{"formula": "La2Ni4PdAs3", "sg": "#115", "xc": "r²SCAN", "ħω_p (intraband, unscreened) [eV]": 3.04, "minimum Drude plasma frequency over polarization directions [eV]": 1.73, "position of the lowest plasmon resonance [eV]": 14.54, "percentage of solar radiation absorbed by an opaque slab [%]": 49, "luminous transmittance of a 10 nm thick film [%]": 31, "energy width ΔE of the hyperbolic window [eV]": 0.00}
{"formula": "La3Pd2Cu9", "sg": "Immm", "xc": "r²SCAN", "ħω_p (intraband, unscreened) [eV]": 3.55, "minimum Drude plasma frequency over polarization directions [eV]": 2.79, "position of the lowest plasmon resonance [eV]": 10.23, "Q_LSP (−ε′/ε″) at 633 nm": 0.27, "percentage of solar radiation absorbed by an opaque slab [%]": 38, "luminous transmittance of a 10 nm thick film [%]": 31}
{"formula": "URh2Si2", "sg": "#139", "xc": "r²SCAN", "ħω_p (intraband, unscreened) [eV]": 2.54, "minimum Drude plasma frequency over polarization directions [eV]": 1.85, "position of the lowest plasmon resonance [eV]": 18.14, "Q_LSP (−ε′/ε″) at 633 nm": 0.08, "percentage of solar radiation absorbed by an opaque slab [%]": 43, "luminous transmittance of a 10 nm thick film [%]": 25}
{"formula": "NbW2Cr", "sg": "#216", "xc": "r²SCAN", "ħω_p (intraband, unscreened) [eV]": 6.45, "position of the lowest plasmon resonance [eV]": 15.77, "percentage of solar radiation absorbed by an opaque slab [%]": 36, "luminous transmittance of a 10 nm thick film [%]": 16, "average interband dielectric loss factor ε″ over the 800–2500 nm band": 40}